formula	space group	case	observed	functional	remark	result
Al1 Na1 Se2	C2	ε_[010] = +1.2%, uniaxial	-	HSE06	-	calculated energy band gap 3.7 eV
C4 Si1 Ti1 V2	P3m1	lattice fixed to that of Ta2TiSiC4	-	PBEsol	-	electronic density of states near the Fermi level (within about 0.2 eV) 0.623 states/eV per atom
Ba1 Ni2 P2	I4/mmm	under biaxial strain of +3.6% in the (001) plane	-	vdW-DF3-opt1	-	electronic density of states near the Fermi level (within about 0.2 eV) 0.701 states/eV per atom; energy difference ΔE with respect to the unstrained lattice 15.13 meV atom⁻¹; average in-plane normal stress (+ tensile, − compressive) 3.938 GPa
Hf2 Pd3 Pt3	Fmmm	-	-	PBEsol	-	electronic density of states near the Fermi level (within about 0.4 eV) 0.269 states/eV per atom; G_Hill 112.5 GPa; VRH Young's modulus 290.5 GPa; ω_max(Γ) of the simulation cell 217.1 cm⁻¹; formation energy referenced to the Pm-3m phases of HfPd3 and HfPt3 -23.64 meV atom⁻¹; ν_VRH 0.291
Ge2 Rh4 Zn1	P4/mmm	-	-	LDA	doubtful: it includes the strain energy of another functional's geometry	formation energy from the elements -0.5 eV/atom
La4 O8 Pd3	I4/mmm	under biaxial strain of +1.6% in the (001) plane	-	PBEsol	-	cell volume per atom 15 Å³/atom
Pt5In	P-62m	-	-	mBEEF	-	cell volume per atom 15 Å³/atom
Fe4 Hf1 Si3	P4/mmm	-	-	MACE-MPA-0 (machine-learned potential)	-	lowest q = 0 optical phonon frequency ν_opt (minus sign if imaginary) 150.4 cm⁻¹
Ni2In-type SrF2	-	-	SrF2 (fluorite, Fm-3m): density 4.24 g/cm³	r2SCAN	-	ρ 4.972 g/cm3; mean nearest-neighbour distance 2.513 Å; a-axis length 4.125 Å; lattice constant c 5.693 Å; closest interatomic contact involving strontium 2.382 Å
ordered CdS0.4Se0.6	Imm2	-	-	HSE06	-	calculated energy band gap 1.7 eV
As1 B2 P1	Pmc21	-	-	PBEsol+D3(BJ)	-	calculated energy band gap 0.7 eV
Ag2 Rh1 Sc1	I4/mmm	-	-	PET-OMat-S (machine-learned potential)	without LO-TO splitting	top zone-centre optical mode 213 cm⁻¹
In4 S1 Sb4 Zn1	R3m	-	-	r2SCAN	-	cell volume per atom 32 Å³/atom
B2 O4 S1 Se1 Y2	Cm	-	-	AM05	-	calculated energy band gap 2.5 eV
AgHg2InSeS3	Cm	-	-	PBEsol+D3(BJ)	doubtful: it includes the strain energy of another functional's geometry	formation energy referenced to the Cm phases of AgHg2InS4 and AgHg2InSe4 1.143 meV atom⁻¹
Mg1 Zn1 Zr1	P4/nmm	-	-	HISS	without LO-TO splitting	top zone-centre optical mode 238 cm⁻¹